1. KMgRhF6 [Pnma]: rev-vdW-DF2 formation energy -2.62 eV per atom